Computed values

tetragonal Al2S2Te (space group #109) / HSE / crystal density: 3.178 g/cc / lattice constant a: 7.101 Å / average bond length from Al to its 4 closest atoms: 2.364 Å
Cu2AlGaTe4 (space group I-4), 1 + 1 superlattice / PET-MAD-S 1.6 (machine-learned potential) / volume: 27.4 Å³ per atom
δ-Pd2Al3 (space group P-3m1) / r2SCAN+rVV10 (remark: doubtful: it includes the strain energy of another functional's geometry) / formation energy: -0.80 eV atom⁻¹
tetragonal PtTi2 (space group #139) / LDA / computed E_gap: 0.00 eV
monoclinic Au2V (space group #12) / PBEsol+DMFT / computed E_gap: 0.00 eV
tetragonal CoPtZr4 (space group #97) / GGA-PBEsol / D(E) averaged from about 0.4 eV below to about 0.4 eV above EF: 1.254 states/eV per atom
PSi, two-dimensional (2D) nanosheet / HSE06+D3 / ionization energy: 6.48 eV
triclinic ordered Ba0.5Sr0.5O2 (space group #2), 2/2 SL / GGA-PBEsol / average electron effective mass: 0.85 mₑ